Calculated properties

| Crystal | Space group | Theory | Calculated energy band gap [eV] |
|---|---|---|---|
| Cs3RbOCl2 | Immm | DFT-HSE06 | 1.69 |
| Cs3NiH5 | P4/mbm | DFT-HSE06 | 3.13 |
| NpSbBr6 | C2 | r2SCAN+rVV10 | 1.84 |
| Pb2CeCl8 | C2/m | DFT-HSE06 | 2.46 |
| C4H4CdCl2N6 | C2/c | DFT-HSE06 | 5.46 |
| Cd2(C4O4)(OH)2 | Pbca | DFT-HSE06 | 3.54 |
| CoNi2InN | P4/mmm | DFT-r2SCAN | 0.00 |
| Li6V2O7 | P-1 | DFT-HSE06 | 2.99 |
| SrCaMgSbAs | Cmc21 | DFT-HSE06 | 1.21 |
| TlAgIrF6 | C2 | DFT-r2SCAN | 0.46 |
| Sc2CrNpO8 | Cmmm | DFT-HSE06 | 2.41 |
| RbPaS2 | R-3m | r2SCAN+rVV10 | 0.00 |
| BiInS2 | R-3m | r2SCAN+rVV10 | 0.00 |
| K4OI2 | I4/mmm | DFT-HSE06 | 2.53 |
| Ag2TeCl6 | R-3 | DFT-HSE06 | 3.45 |
| Cu3Co9O16 | C222 | DFT-HSE06 | 2.46 |
| Rb3LiZn2F9 | P-3m1 | DFT-HSE06 | 0.00 |
| RaSeF | C2/m | r2SCAN+rVV10 | 2.03 |
| alpha-cesium lead chloride | - | DFT-HSE06 | 2.65 |
| Ba2Zr2O5 | P4/mmm | DFT-HSE06 | 0.00 |
| RaCrP2O7 | P-1 | DFT-HSE06 | 4.69 |
| TaNbMo2 | P4/mmm | DFT-r2SCAN | 0.00 |
| CuCr5S8 | F-43m | DFT-HSE06 | 0.00 |
| Pu2BrCl4 | R-3m | DFT-HSE06 | 0.00 |